Relaxed structures from a DFT study of Rh(hfac)(CO)2 adsorbed on Rh(111) precovered with 5.7 NH per nm²

They can include metastable forms and reference structures, such as a clean host or a free molecule. Learned potentials proposed many of the starting structures, and made any amorphous part.

A slab (C7F6H10N9O4Rh101), relaxed in rev-vdW-DF2 with the first 50 atoms held:
137
Lattice="13.4753 0 0 -6.7377 11.67 0 0 0 25" pbc="T T F"
Rh 0 1.556 6
Rh 2.695 1.556 6
Rh 5.39 1.556 6
Rh 8.085 1.556 6
Rh 10.78 1.556 6
Rh -1.347 3.89 6
Rh 1.348 3.89 6
Rh 4.043 3.89 6
Rh 6.738 3.89 6
Rh 9.433 3.89 6
Rh -2.695 6.224 6
Rh 0 6.224 6
Rh 2.695 6.224 6
Rh 5.39 6.224 6
Rh 8.085 6.224 6
Rh -4.043 8.558 6
Rh -1.347 8.558 6
Rh 1.348 8.558 6
Rh 4.043 8.558 6
Rh 6.738 8.558 6
Rh -5.39 10.892 6
Rh -2.695 10.892 6
Rh 0 10.892 6
Rh 2.695 10.892 6
Rh 5.39 10.892 6
Rh 1.348 0.778 8.2
Rh 4.043 0.778 8.2
Rh 6.738 0.778 8.2
Rh 9.433 0.778 8.2
Rh 12.128 0.778 8.2
Rh 0 3.112 8.2
Rh 2.695 3.112 8.2
Rh 5.39 3.112 8.2
Rh 8.085 3.112 8.2
Rh 10.78 3.112 8.2
Rh -1.347 5.446 8.2
Rh 1.348 5.446 8.2
Rh 4.043 5.446 8.2
Rh 6.738 5.446 8.2
Rh 9.433 5.446 8.2
Rh -2.695 7.78 8.2
Rh 0 7.78 8.2
Rh 2.695 7.78 8.2
Rh 5.39 7.78 8.2
Rh 8.085 7.78 8.2
Rh -4.043 10.114 8.2
Rh -1.347 10.114 8.2
Rh 1.348 10.114 8.2
Rh 4.043 10.114 8.2
Rh 6.738 10.114 8.2
Rh 8.09 0.003 10.335
Rh -1.346 2.33 10.348
Rh 5.385 4.667 10.343
Rh -1.349 7.003 10.341
Rh 5.388 9.335 10.347
Rh 0.005 0.006 10.397
Rh 2.694 0.013 10.374
Rh 5.391 0.003 10.356
Rh 10.795 0.007 10.371
Rh 1.337 2.335 10.367
Rh 4.045 2.34 10.374
Rh 6.734 2.325 10.377
Rh 9.442 2.342 10.377
Rh -2.687 4.671 10.38
Rh -0.026 4.654 10.406
Rh 2.69 4.679 10.387
Rh 8.085 4.666 10.365
Rh -4.044 7.01 10.38
Rh 1.344 7.006 10.357
Rh 4.057 6.998 10.382
Rh 6.734 6.994 10.386
Rh -2.679 9.337 10.384
Rh 2.694 9.344 10.37
Rh 8.081 9.337 10.356
Rh 0.001 9.354 10.415
Rh 10.794 1.574 12.49
Rh 5.407 1.534 12.565
Rh 2.673 1.618 12.583
Rh 8.118 1.636 12.604
Rh 1.371 3.935 12.603
Rh 6.75 3.854 12.608
Rh 9.441 3.895 12.617
Rh 0.011 6.196 12.581
Rh 5.439 6.179 12.582
Rh 2.682 6.276 12.607
Rh 8.112 6.268 12.612
Rh -1.31 8.533 12.579
Rh 6.745 8.513 12.612
Rh -4.075 8.602 12.611
Rh 1.374 8.569 12.602
Rh -5.368 10.915 12.572
Rh 2.718 10.94 12.562
Rh 5.391 10.872 12.583
Rh 4.056 3.905 12.74
Rh -2.693 6.238 12.703
Rh 4.054 8.561 12.732
Rh -2.705 10.888 12.712
Rh 0.026 10.869 12.749
Rh -0.012 1.495 12.752
Rh -1.28 3.852 12.768
N 8.209 0.082 13.817
N -1.252 7.025 13.833
N 5.371 0.075 13.872
N 2.639 3.113 13.872
N 5.498 4.687 13.869
N 9.388 5.424 13.858
N 2.639 7.774 13.886
N 5.493 9.37 13.852
N -4.121 10.116 13.874
C 0.181 1.366 14.675
C -1.084 4.006 14.689
H 8.255 0.121 14.845
H 5.395 0.152 14.897
Rh 11.796 2.105 14.875
H 2.574 3.04 14.896
H 5.568 4.716 14.894
H 9.377 5.341 14.882
H -1.182 6.957 14.857
H 2.594 7.762 14.912
H 5.53 9.448 14.877
H -4.19 10.127 14.899
O 0.913 1.052 15.553
O -0.811 4.723 15.595
O 10 2.888 15.713
O 11.353 0.246 15.815
C 9.178 2.221 16.402
F 7.896 4.256 16.423
C 10.329 0.029 16.523
F 6.789 2.374 16.48
F 2.478 9.586 16.584
C 9.248 0.878 16.804
C 7.931 2.994 16.89
F 4.633 9.576 16.954
C 3.506 10.287 17.147
H 8.456 0.498 17.45
F 7.888 3.052 18.243
F 3.27 10.337 18.477

A slab (C7F6H10N9O4Rh101), relaxed in rev-vdW-DF2 with the first 50 atoms held:
137
Lattice="13.4753 0 0 -6.7377 11.67 0 0 0 25" pbc="T T F"
Rh 0 1.556 6
Rh 2.695 1.556 6
Rh 5.39 1.556 6
Rh 8.085 1.556 6
Rh 10.78 1.556 6
Rh -1.347 3.89 6
Rh 1.348 3.89 6
Rh 4.043 3.89 6
Rh 6.738 3.89 6
Rh 9.433 3.89 6
Rh -2.695 6.224 6
Rh 0 6.224 6
Rh 2.695 6.224 6
Rh 5.39 6.224 6
Rh 8.085 6.224 6
Rh -4.043 8.558 6
Rh -1.347 8.558 6
Rh 1.348 8.558 6
Rh 4.043 8.558 6
Rh 6.738 8.558 6
Rh -5.39 10.892 6
Rh -2.695 10.892 6
Rh 0 10.892 6
Rh 2.695 10.892 6
Rh 5.39 10.892 6
Rh 1.348 0.778 8.2
Rh 4.043 0.778 8.2
Rh 6.738 0.778 8.2
Rh 9.433 0.778 8.2
Rh 12.128 0.778 8.2
Rh 0 3.112 8.2
Rh 2.695 3.112 8.2
Rh 5.39 3.112 8.2
Rh 8.085 3.112 8.2
Rh 10.78 3.112 8.2
Rh -1.347 5.446 8.2
Rh 1.348 5.446 8.2
Rh 4.043 5.446 8.2
Rh 6.738 5.446 8.2
Rh 9.433 5.446 8.2
Rh -2.695 7.78 8.2
Rh 0 7.78 8.2
Rh 2.695 7.78 8.2
Rh 5.39 7.78 8.2
Rh 8.085 7.78 8.2
Rh -4.043 10.114 8.2
Rh -1.347 10.114 8.2
Rh 1.348 10.114 8.2
Rh 4.043 10.114 8.2
Rh 6.738 10.114 8.2
Rh -1.343 2.332 10.346
Rh 5.385 4.667 10.344
Rh -1.35 7.006 10.334
Rh 5.387 9.333 10.339
Rh 1.349 11.669 10.332
Rh 0.005 0.008 10.402
Rh 2.693 0.011 10.371
Rh 5.388 0.003 10.36
Rh 10.797 -0.001 10.365
Rh 1.338 2.335 10.365
Rh 4.046 2.338 10.373
Rh 6.732 2.326 10.377
Rh 9.439 2.34 10.36
Rh -2.682 4.683 10.411
Rh -0.023 4.651 10.394
Rh 2.691 4.676 10.388
Rh 8.095 4.669 10.379
Rh -4.044 7.013 10.354
Rh 1.345 7.004 10.354
Rh 4.053 6.996 10.383
Rh 6.74 7.002 10.384
Rh -2.685 9.335 10.404
Rh 2.694 9.341 10.371
Rh 8.081 9.339 10.375
Rh 0.003 9.354 10.407
Rh 10.797 1.555 12.483
Rh 9.431 3.855 12.547
Rh 5.408 1.538 12.565
Rh 2.672 1.617 12.579
Rh 8.113 1.614 12.613
Rh 1.365 3.925 12.601
Rh 6.79 3.861 12.608
Rh 0.023 6.181 12.566
Rh 5.428 6.175 12.586
Rh 8.09 6.222 12.565
Rh 2.682 6.268 12.606
Rh -1.292 8.54 12.58
Rh 6.691 8.541 12.585
Rh 1.369 8.562 12.603
Rh -5.371 10.915 12.567
Rh 2.711 10.936 12.558
Rh 5.382 10.885 12.582
Rh 4.061 3.9 12.741
Rh -2.698 6.211 12.723
Rh -4.08 8.564 12.744
Rh 4.045 8.56 12.74
Rh -2.713 10.888 12.712
Rh 0.016 10.864 12.745
Rh -0.013 1.504 12.751
Rh -1.323 3.868 12.76
N 8.201 0.062 13.822
N -1.221 7.013 13.812
N 5.365 0.077 13.87
N 2.64 3.111 13.871
N 5.513 4.675 13.862
N 9.328 6.932 13.887
N 2.632 7.765 13.887
N 5.469 9.393 13.864
N -4.13 10.178 13.903
C 0.162 1.374 14.676
C -1.087 4.03 14.677
H -1.167 6.947 14.838
H 8.238 0.105 14.85
H 5.394 0.151 14.895
Rh 11.781 2.131 14.856
H 2.573 3.035 14.894
H 5.584 4.706 14.887
H 9.297 6.866 14.913
H 2.584 7.758 14.913
H 5.512 9.477 14.887
H -4.193 10.251 14.926
O 0.889 1.048 15.556
O 9.973 2.942 15.61
O -0.788 4.731 15.587
O 11.311 0.302 15.825
C 9.144 2.312 16.324
F 7.89 4.359 16.251
F 6.756 2.498 16.425
C 10.272 0.113 16.522
F 2.406 9.679 16.554
C 9.203 0.983 16.777
C 7.913 3.126 16.783
F 4.546 9.657 17.003
C 3.417 10.376 17.152
H 8.404 0.632 17.43
F 7.891 3.254 18.134
F 3.132 10.434 18.473

A slab (C7F6H10N9O4Rh101), relaxed in rev-vdW-DF2 with the first 50 atoms held:
137
Lattice="13.4753 0 0 -6.7377 11.67 0 0 0 25" pbc="T T F"
Rh 0 1.556 6
Rh 2.695 1.556 6
Rh 5.39 1.556 6
Rh 8.085 1.556 6
Rh 10.78 1.556 6
Rh -1.347 3.89 6
Rh 1.348 3.89 6
Rh 4.043 3.89 6
Rh 6.738 3.89 6
Rh 9.433 3.89 6
Rh -2.695 6.224 6
Rh 0 6.224 6
Rh 2.695 6.224 6
Rh 5.39 6.224 6
Rh 8.085 6.224 6
Rh -4.043 8.558 6
Rh -1.347 8.558 6
Rh 1.348 8.558 6
Rh 4.043 8.558 6
Rh 6.738 8.558 6
Rh -5.39 10.892 6
Rh -2.695 10.892 6
Rh 0 10.892 6
Rh 2.695 10.892 6
Rh 5.39 10.892 6
Rh 1.348 0.778 8.2
Rh 4.043 0.778 8.2
Rh 6.738 0.778 8.2
Rh 9.433 0.778 8.2
Rh 12.128 0.778 8.2
Rh 0 3.112 8.2
Rh 2.695 3.112 8.2
Rh 5.39 3.112 8.2
Rh 8.085 3.112 8.2
Rh 10.78 3.112 8.2
Rh -1.347 5.446 8.2
Rh 1.348 5.446 8.2
Rh 4.043 5.446 8.2
Rh 6.738 5.446 8.2
Rh 9.433 5.446 8.2
Rh -2.695 7.78 8.2
Rh 0 7.78 8.2
Rh 2.695 7.78 8.2
Rh 5.39 7.78 8.2
Rh 8.085 7.78 8.2
Rh -4.043 10.114 8.2
Rh -1.347 10.114 8.2
Rh 1.348 10.114 8.2
Rh 4.043 10.114 8.2
Rh 6.738 10.114 8.2
Rh 8.083 -0.001 10.326
Rh -1.349 2.335 10.348
Rh -4.04 7.009 10.349
Rh 1.345 6.995 10.348
Rh 0.003 0.012 10.365
Rh 2.693 0.002 10.39
Rh 10.776 0.015 10.371
Rh 1.334 2.331 10.397
Rh 4.04 2.338 10.364
Rh 6.723 2.333 10.379
Rh 9.432 2.329 10.373
Rh -2.692 4.665 10.354
Rh -0.021 4.652 10.406
Rh 2.691 4.673 10.377
Rh 5.387 4.673 10.351
Rh 8.076 4.667 10.385
Rh -1.353 6.998 10.364
Rh 4.06 7.001 10.363
Rh 6.743 7.008 10.406
Rh -5.384 9.348 10.36
Rh -2.695 9.338 10.366
Rh 0.002 9.331 10.384
Rh 2.691 9.34 10.385
Rh 5.391 9.339 10.389
Rh -1.346 11.661 10.36
Rh 10.792 1.575 12.488
Rh 5.389 1.52 12.598
Rh 8.075 1.615 12.598
Rh 6.728 3.86 12.603
Rh 9.429 3.857 12.585
Rh 1.363 3.961 12.582
Rh -2.69 6.191 12.596
Rh -0.027 6.221 12.588
Rh 5.409 6.216 12.594
Rh 2.705 6.264 12.604
Rh -4 8.594 12.623
Rh -1.394 8.583 12.607
Rh 4.032 8.562 12.595
Rh -2.699 10.84 12.595
Rh -5.424 10.927 12.607
Rh 0.023 10.898 12.601
Rh 2.722 10.916 12.601
Rh 5.341 10.906 12.577
Rh 2.69 1.565 12.719
Rh -1.288 3.912 12.735
Rh 4.048 3.942 12.732
Rh 8.109 6.226 12.73
Rh -0.003 1.583 12.765
Rh 1.333 8.55 12.753
Rh 6.696 8.572 12.764
N 8.101 0.041 13.788
N 4.096 0.688 13.84
N 9.515 5.354 13.84
N 6.674 10.243 13.849
N 2.626 3.2 13.876
N 5.489 4.711 13.87
N -0.136 7.739 13.851
N 2.783 7.76 13.878
N 8.157 7.84 13.869
C 0.196 1.555 14.685
C -1.136 4.138 14.655
H 8.1 0.043 14.818
H 4.115 0.713 14.868
Rh 11.784 2.217 14.859
H 2.584 3.174 14.903
H 5.563 4.738 14.895
H 9.571 5.292 14.865
H -0.158 7.659 14.875
H 2.799 7.725 14.905
H 8.201 7.849 14.896
H 6.641 10.335 14.874
O -0.889 4.895 15.533
O 0.931 1.308 15.584
O 9.99 2.938 15.73
O 11.41 0.339 15.75
C 10.358 0.045 16.386
C 9.165 2.216 16.36
F 7.807 4.198 16.371
F 4.562 9.509 16.43
F 6.773 2.28 16.53
F 2.392 9.668 16.62
C 9.25 0.853 16.682
C 7.905 2.951 16.872
C 3.576 10.27 16.932
H 8.439 0.415 17.265
F 7.92 3.05 18.225
F 3.684 10.257 18.283

A slab (C7F6H10N9O4Rh101), relaxed in rev-vdW-DF2 with the first 50 atoms held:
137
Lattice="13.4753 0 0 -6.7377 11.67 0 0 0 25" pbc="T T F"
Rh 0 1.556 6
Rh 2.695 1.556 6
Rh 5.39 1.556 6
Rh 8.085 1.556 6
Rh 10.78 1.556 6
Rh -1.347 3.89 6
Rh 1.348 3.89 6
Rh 4.043 3.89 6
Rh 6.738 3.89 6
Rh 9.433 3.89 6
Rh -2.695 6.224 6
Rh 0 6.224 6
Rh 2.695 6.224 6
Rh 5.39 6.224 6
Rh 8.085 6.224 6
Rh -4.043 8.558 6
Rh -1.347 8.558 6
Rh 1.348 8.558 6
Rh 4.043 8.558 6
Rh 6.738 8.558 6
Rh -5.39 10.892 6
Rh -2.695 10.892 6
Rh 0 10.892 6
Rh 2.695 10.892 6
Rh 5.39 10.892 6
Rh 1.348 0.778 8.2
Rh 4.043 0.778 8.2
Rh 6.738 0.778 8.2
Rh 9.433 0.778 8.2
Rh 12.128 0.778 8.2
Rh 0 3.112 8.2
Rh 2.695 3.112 8.2
Rh 5.39 3.112 8.2
Rh 8.085 3.112 8.2
Rh 10.78 3.112 8.2
Rh -1.347 5.446 8.2
Rh 1.348 5.446 8.2
Rh 4.043 5.446 8.2
Rh 6.738 5.446 8.2
Rh 9.433 5.446 8.2
Rh -2.695 7.78 8.2
Rh 0 7.78 8.2
Rh 2.695 7.78 8.2
Rh 5.39 7.78 8.2
Rh 8.085 7.78 8.2
Rh -4.043 10.114 8.2
Rh -1.347 10.114 8.2
Rh 1.348 10.114 8.2
Rh 4.043 10.114 8.2
Rh 6.738 10.114 8.2
Rh 5.383 0.006 10.339
Rh 1.345 6.999 10.345
Rh 0.006 9.323 10.332
Rh 8.088 0.001 10.367
Rh 10.766 -0.001 10.361
Rh -1.343 2.336 10.394
Rh 1.348 2.331 10.39
Rh 4.05 2.328 10.364
Rh 6.741 2.334 10.391
Rh 9.427 2.328 10.353
Rh 0.006 4.667 10.367
Rh 2.691 4.663 10.355
Rh 5.37 4.669 10.401
Rh 8.084 4.665 10.354
Rh 10.776 4.663 10.364
Rh -4.045 7.007 10.363
Rh -1.355 7.022 10.401
Rh 4.029 6.997 10.41
Rh 6.741 7.009 10.364
Rh -2.706 9.328 10.391
Rh 2.695 9.345 10.399
Rh 5.383 9.347 10.358
Rh 8.086 9.325 10.376
Rh -4.028 11.65 10.39
Rh 6.735 11.665 10.357
Rh 0.006 10.886 12.414
Rh 9.426 3.805 12.511
Rh 1.343 8.584 12.522
Rh 5.44 1.539 12.574
Rh 10.74 1.586 12.564
Rh -1.35 3.9 12.602
Rh 1.329 3.886 12.581
Rh 6.771 3.89 12.585
Rh -4.086 8.581 12.572
Rh 4.041 8.622 12.589
Rh 6.717 8.668 12.604
Rh -5.385 10.867 12.611
Rh 5.318 10.933 12.616
Rh 2.705 1.532 12.661
Rh 8.059 1.557 12.672
Rh 4.055 3.893 12.707
Rh -2.721 6.209 12.683
Rh -0.038 6.228 12.695
Rh 2.686 6.247 12.713
Rh 8.105 6.211 12.706
Rh -0.015 1.593 12.755
Rh 5.406 6.272 12.754
Rh -1.347 8.58 12.764
Rh -2.678 10.877 12.776
Rh 2.608 10.894 12.76
N 12.005 0.799 13.841
N 4.14 2.257 13.826
N 2.631 4.635 13.848
N 1.314 7.148 13.834
N 1.369 0.714 13.86
N -1.382 5.376 13.89
N 6.769 5.355 13.881
N -4.042 7.103 13.865
N 5.38 7.947 13.854
C -1.409 8.481 14.738
Rh -0.848 10.384 14.74
C -2.767 10.977 14.714
C 8.941 0.043 14.794
C 7.821 1.046 14.797
H 1.448 0.636 14.883
H 12.004 0.741 14.867
H 4.228 2.188 14.85
H 2.59 4.602 14.875
H 6.779 5.289 14.907
H -1.396 5.428 14.916
H -3.995 7.138 14.892
H 1.308 7.26 14.858
H 5.378 7.986 14.881
H 9.898 0.507 15.034
O 6.552 0.682 15.03
C 2.047 10.416 15.367
F 9.328 2.843 15.488
O 0.981 9.736 15.529
O -1.621 7.714 15.621
O -3.432 11.25 15.658
C 8.157 2.205 15.761
F 7.182 3.144 15.8
F 4.432 10.324 15.859
F 3.284 8.477 16.074
C 3.213 9.828 16.183
F 8.278 1.723 17.033
F 3.007 10.11 17.493

A slab (C7F6H10N9O4Rh101), relaxed in rev-vdW-DF2 with the first 50 atoms held:
137
Lattice="13.4753 0 0 -6.7377 11.67 0 0 0 25" pbc="T T F"
Rh 0 1.556 6
Rh 2.695 1.556 6
Rh 5.39 1.556 6
Rh 8.085 1.556 6
Rh 10.78 1.556 6
Rh -1.347 3.89 6
Rh 1.348 3.89 6
Rh 4.043 3.89 6
Rh 6.738 3.89 6
Rh 9.433 3.89 6
Rh -2.695 6.224 6
Rh 0 6.224 6
Rh 2.695 6.224 6
Rh 5.39 6.224 6
Rh 8.085 6.224 6
Rh -4.043 8.558 6
Rh -1.347 8.558 6
Rh 1.348 8.558 6
Rh 4.043 8.558 6
Rh 6.738 8.558 6
Rh -5.39 10.892 6
Rh -2.695 10.892 6
Rh 0 10.892 6
Rh 2.695 10.892 6
Rh 5.39 10.892 6
Rh 1.348 0.778 8.2
Rh 4.043 0.778 8.2
Rh 6.738 0.778 8.2
Rh 9.433 0.778 8.2
Rh 12.128 0.778 8.2
Rh 0 3.112 8.2
Rh 2.695 3.112 8.2
Rh 5.39 3.112 8.2
Rh 8.085 3.112 8.2
Rh 10.78 3.112 8.2
Rh -1.347 5.446 8.2
Rh 1.348 5.446 8.2
Rh 4.043 5.446 8.2
Rh 6.738 5.446 8.2
Rh 9.433 5.446 8.2
Rh -2.695 7.78 8.2
Rh 0 7.78 8.2
Rh 2.695 7.78 8.2
Rh 5.39 7.78 8.2
Rh 8.085 7.78 8.2
Rh -4.043 10.114 8.2
Rh -1.347 10.114 8.2
Rh 1.348 10.114 8.2
Rh 4.043 10.114 8.2
Rh 6.738 10.114 8.2
Rh 0 0.001 10.332
Rh 2.683 0.006 10.382
Rh 5.389 0.006 10.369
Rh 10.782 0 10.362
Rh -1.346 2.331 10.384
Rh 1.343 2.329 10.359
Rh 4.049 2.337 10.364
Rh 6.741 2.333 10.352
Rh 9.431 2.334 10.36
Rh -2.694 4.671 10.367
Rh -0.002 4.669 10.384
Rh 2.69 4.676 10.362
Rh 5.388 4.663 10.382
Rh 8.087 4.665 10.369
Rh -4.04 7.006 10.354
Rh -1.348 7.004 10.399
Rh 1.34 7.004 10.353
Rh 4.035 7.001 10.368
Rh 6.74 6.997 10.363
Rh -2.713 9.337 10.368
Rh 0.006 9.333 10.361
Rh 2.691 9.33 10.382
Rh 5.389 9.341 10.355
Rh 8.076 9.339 10.395
Rh 1.345 11.668 10.393
Rh 9.421 3.904 12.506
Rh -0.036 1.582 12.604
Rh 2.749 1.56 12.618
Rh 5.404 1.584 12.6
Rh 10.758 1.605 12.606
Rh 1.358 3.835 12.606
Rh -1.34 3.864 12.612
Rh 4.022 3.959 12.617
Rh 6.725 3.96 12.592
Rh 2.677 6.245 12.603
Rh 5.37 6.221 12.622
Rh 8.088 6.195 12.619
Rh 6.712 8.545 12.595
Rh -4.092 8.571 12.614
Rh -1.361 8.624 12.579
Rh 1.383 8.592 12.603
Rh 4.058 8.62 12.62
Rh -5.35 10.893 12.609
Rh -2.726 10.934 12.636
Rh -0.017 10.86 12.615
Rh 2.7 10.877 12.621
Rh 5.4 10.913 12.605
Rh 8.075 1.564 12.748
Rh -2.696 6.24 12.728
Rh 0.002 6.234 12.71
N 0.024 0.012 13.798
N 6.655 2.445 13.837
N 2.716 3.113 13.847
N 5.372 7.785 13.843
N 9.51 0.743 13.858
N -1.347 5.367 13.893
N 9.349 7.048 13.861
N 1.413 7.073 13.853
N -1.386 10.137 13.852
H -0.001 0.024 14.825
H 9.595 0.717 14.883
H 6.552 2.497 14.86
H 2.698 3.118 14.874
H -1.328 5.339 14.919
H 1.491 7.117 14.877
H 9.275 7.083 14.885
H 5.388 7.79 14.869
H -1.403 10.088 14.877
F 12.068 1.672 16.111
F 6.173 5.287 16.126
O 1.372 9.585 16.597
F -1.451 3.764 16.747
F 8.063 6.199 16.744
C 1.147 10.711 16.684
O 4.588 0.14 16.82
C 5.707 0.41 16.814
Rh 7.5 0.844 16.812
O 9.491 1.325 16.845
C 9.969 2.518 16.861
O 7.034 2.836 16.889
C 9.273 3.726 16.855
C 7.88 3.802 16.88
H 9.842 4.652 16.857
C 11.497 2.535 16.976
C 7.203 5.173 16.985
F 11.871 2.165 18.227
F 6.713 5.351 18.238

A slab (C7F6H10N9O4Rh101), relaxed in rev-vdW-DF2 with the first 50 atoms held:
137
Lattice="13.4753 0 0 -6.7377 11.67 0 0 0 30" pbc="T T F"
Rh 0 1.556 6
Rh 2.695 1.556 6
Rh 5.39 1.556 6
Rh 8.085 1.556 6
Rh 10.78 1.556 6
Rh -1.347 3.89 6
Rh 1.348 3.89 6
Rh 4.043 3.89 6
Rh 6.738 3.89 6
Rh 9.433 3.89 6
Rh -2.695 6.224 6
Rh 0 6.224 6
Rh 2.695 6.224 6
Rh 5.39 6.224 6
Rh 8.085 6.224 6
Rh -4.043 8.558 6
Rh -1.347 8.558 6
Rh 1.348 8.558 6
Rh 4.043 8.558 6
Rh 6.738 8.558 6
Rh -5.39 10.892 6
Rh -2.695 10.892 6
Rh 0 10.892 6
Rh 2.695 10.892 6
Rh 5.39 10.892 6
Rh 1.348 0.778 8.2
Rh 4.043 0.778 8.2
Rh 6.738 0.778 8.2
Rh 9.433 0.778 8.2
Rh 12.128 0.778 8.2
Rh 0 3.112 8.2
Rh 2.695 3.112 8.2
Rh 5.39 3.112 8.2
Rh 8.085 3.112 8.2
Rh 10.78 3.112 8.2
Rh -1.347 5.446 8.2
Rh 1.348 5.446 8.2
Rh 4.043 5.446 8.2
Rh 6.738 5.446 8.2
Rh 9.433 5.446 8.2
Rh -2.695 7.78 8.2
Rh 0 7.78 8.2
Rh 2.695 7.78 8.2
Rh 5.39 7.78 8.2
Rh 8.085 7.78 8.2
Rh -4.043 10.114 8.2
Rh -1.347 10.114 8.2
Rh 1.348 10.114 8.2
Rh 4.043 10.114 8.2
Rh 6.738 10.114 8.2
Rh 0 0.001 10.332
Rh 2.683 0.006 10.382
Rh 5.388 0.008 10.369
Rh 8.084 -0.001 10.389
Rh 10.781 0.001 10.363
Rh 1.342 2.328 10.359
Rh 4.049 2.337 10.365
Rh 6.739 2.335 10.352
Rh 9.43 2.334 10.358
Rh 12.126 2.33 10.388
Rh -2.695 4.672 10.366
Rh -0.003 4.669 10.383
Rh 2.689 4.675 10.361
Rh 5.388 4.663 10.386
Rh 8.083 4.666 10.371
Rh -4.041 7.006 10.354
Rh -1.348 7.006 10.399
Rh 1.34 7.004 10.352
Rh 4.036 7.002 10.369
Rh 6.739 6.996 10.364
Rh -2.713 9.337 10.37
Rh 0.005 9.333 10.359
Rh 2.691 9.333 10.384
Rh 5.39 9.341 10.354
Rh 8.077 9.34 10.395
Rh 9.423 3.903 12.501
Rh -0.038 1.583 12.61
Rh 2.75 1.557 12.62
Rh 5.409 1.584 12.605
Rh 10.757 1.602 12.613
Rh 1.359 3.833 12.6
Rh -1.34 3.864 12.614
Rh 4.022 3.958 12.621
Rh 6.725 3.952 12.602
Rh 2.679 6.244 12.598
Rh 5.371 6.219 12.629
Rh 8.088 6.192 12.622
Rh 6.712 8.544 12.593
Rh -4.091 8.569 12.615
Rh -1.361 8.626 12.584
Rh 1.383 8.595 12.602
Rh 4.057 8.619 12.617
Rh -5.35 10.891 12.608
Rh -2.726 10.933 12.639
Rh -0.018 10.86 12.6
Rh 2.7 10.881 12.625
Rh 5.396 10.91 12.6
Rh 8.075 1.563 12.727
Rh -2.693 6.239 12.725
Rh 0.001 6.232 12.707
N 0.019 0.006 13.792
N 2.712 3.11 13.845
N 1.414 7.073 13.843
N 5.371 7.789 13.844
N 9.489 0.755 13.87
N 6.675 2.426 13.852
N -1.347 5.367 13.894
N 9.353 7.044 13.863
N -1.376 10.148 13.854
H 6.726 11.661 14.818
H 9.528 0.745 14.896
H 6.608 2.45 14.877
H 2.667 3.122 14.871
H -1.332 5.342 14.92
H 1.495 7.094 14.867
H 9.297 7.075 14.889
H 5.384 7.815 14.87
H -1.352 10.131 14.879
F 1.504 4.971 16.101
O -6.435 11.151 16.98
F -0.375 4.924 17.213
C 0.963 5.092 17.342
C 0.919 0.123 17.714
F 1.177 6.364 17.75
O 1.277 2.852 17.925
C 1.564 4.048 18.286
Rh 1.88 1.16 18.89
C 2.343 4.467 19.363
H 2.482 5.532 19.524
C -4.309 11.284 19.742
O 2.903 2.295 20.235
C 2.95 3.573 20.247
O -3.973 10.322 20.272
F 5.065 3.645 21.324
C 3.799 4.116 21.404
F 3.863 5.467 21.411
F 3.288 3.722 22.592
